1. InGaZnO4 in a low-density amorphous state at 5.24 g/cm³, Zn atom (bonded to 4 O at 1.88 to 1.98 Å), quenched, defect-free, sample ID 4: r2SCAN with semicore states (remark: such values missed their lab check; a learned potential made the glass) C_Q (e²qQ/h) of ⁶⁷Zn 18.8 MHz